Simulation summary

[optB88-vdW//rev-vdW-DF2] CHNH* → CH* + NH* on N/Ti-terminated TiN(100) (remark: not checked against measurements): reaction energy at infinite separation of the adsorbed species = 1.17 eV
[r2SCAN on r2SCAN+rVV10 geometries] pristine monoclinic ZrO₂(-111), O atom (in HO2; bonded to H and O, and to Zr of the surface) of reacted H2O2 (split into HO2 (on Zr) and H (on O)), 0.75 nm⁻² coverage (remark: other products may be lower): Bader effective charge of oxygen in the ground state = -0.75 e
[ωB97X-D3(BJ)] gaseous Cu(OtBu)⁻, doublet, anion of: (tert-butoxo)copper: q_Hirshfeld(Cu) = -0.34 e, total Hirshfeld charge of the OC(CH₃)₃ fragment = -0.67 e, Cu Hirshfeld spin population = 0.91, Hirshfeld spin on the OC(CH3)3 fragment = 0.09
[a collision-limit estimate on CCSD(T)//PBE0-D3(BJ)] the gas-phase reaction BH2(NH2) → BH(NH2) + H (remark: not checked against measurements): upper bound on log10(k∞/s⁻¹) at 200 °C = -31.9, upper bound on log10(k∞/s⁻¹) at 300 °C = -23.3, upper bound on log10(k∞/s⁻¹) at 400 °C = -17.3
[DFT (PBEsol)] a single W adatom at an A step (with a square microfacet) of Pt(111) (remark: the adatom is metastable, as it's lower once it enters or rearranges the surface): energy change for attachment to the step from the lower terrace, relative to the terrace site = -1.687 eV
[binary-encounter-Bethe (BEB) theory on Hartree-Fock orbitals with an ωB97M-V threshold] gaseous CHCl2I, name: dichloroiodomethane (remark: not checked against measurements): total electron-impact ionization cross section at 10 eV = 0.0401 Å², total electron-impact ionization cross section at 12 eV = 0.723 Å², total electron-impact ionization cross section at 15 eV = 2.56 Å², total electron-impact ionization cross section at 20 eV = 5.70 Å², total electron-impact ionization cross section at 30 eV = 9.77 Å², total electron-impact ionization cross section at 50 eV = 12.8 Å²
[RPBE on rescaled r2SCAN geometries] TiSi₂ in Fddd, free-standing [100] nanowire (d = 1.21 nm), a < b < c setting, 39 atoms per wire unit cell, composition Ti₁₃Si₂₆, T = 300 K, transport along the wire axis (remark: not checked against measurements; partly reconstructed from the ideal cut): ballistic conductance Gb = 5.32 G₀, ballistic conductance per unit cross-sectional area = 0.354 ×10¹⁵ S/m², ballistic conductance per area normalized to the bulk value = 0.536, relative conductivity σ/σ_bulk (constant-τ approximation, same τ for both) = 0.192
[RPBE ΔSCF on r2SCAN+rVV10 geometries] bare RuAl(110), C atom (in C8H24N4Ta; bonded to 3 H and N; one of 8 alike) of reacted Ta(NMe2)5 (split into C8H24N4Ta (on Al and Ru), C2H5N (on Al and Ru) and H (on Ru)), coverage 1.00 per nm² (remark: not checked against measurements; other products may be lower): C 1s CLS vs. C bonded to 3 H and N in gaseous pentakis(dimethylamido)tantalum(V), aligned to the vacuum level by adding the adsorbate-free slab's work function = -0.53 eV